r²SCAN run on amorphous GeAsTeSe (atomic ratio Ge:As:Te:Se = 48:14:30:8) (remark: a learned potential made the glass) finished: εs = 24.4
r²SCAN run on amorphous GaPSe (atomic ratio Ga:P:Se = 8:12:80) (remark: a learned potential made the glass) finished: εs = 12.4
r²SCAN run on amorphous Al–Hf–La–O–N (22 at.% Al, 11.4 at.% Hf, 5.9 at.% La, 52.8 at.% O and 7.9 at.% N) (remark: a learned potential made the glass) finished: εs = 15.3
r²SCAN run on amorphous Al–Ca–Zr–Si–O–N (27.8 at.% Al, 7.5 at.% Ca, 5.3 at.% Zr, 3.5 at.% Si, 33.5 at.% O and 22.3 at.% N) (remark: a learned potential made the glass) finished: εs = 11.8
r²SCAN run on amorphous In62Al25Ga8Zn5 oxide (remark: a learned potential made the glass) finished: εs = 13.2
r²SCAN run on amorphous La–Hf–Al–O–N (20.3 at.% La, 12.9 at.% Hf, 9.9 at.% Al, 28.4 at.% O and 28.4 at.% N) (remark: a learned potential made the glass) finished: εs = 21.2
r²SCAN run on amorphous Zr19Hf14.3O66.7 (remark: a learned potential made the glass) finished: εs = 23.0
r²SCAN run on amorphous Al–Zr–Sr–O–N (30.6 at.% Al, 6 at.% Zr, 3.6 at.% Sr, 56.2 at.% O and 3.6 at.% N) (remark: a learned potential made the glass) finished: εs = 11.0